Simulation summary

| formula | symmetry | case | theory | result |
|---|---|---|---|---|
| HZO | P-4m2 | under 20 GPa | hybrid DFT (HSE06) | calculated band gap 5.88 eV |
| AgGaSeTe | P4mm | - | PET-OMat-S (machine-learned potential) | volume 23.5 Å³/atom |